Calculated properties

A neutral vacant hafnium site (Va_Hf) (site 1 of 2) in C₆Hf₃NbTa₂ in P-3m1 (36-atom supercell, elemental reference states) was studied in SevenNet-l3i5 (machine-learned potential), where its E_f equals 6.33 eV.

Ga₅Mn in I4/mcm was studied in r2SCAN, where its lattice parameter a equals 6.428 Å and its c-axis lattice parameter equals 9.726 Å.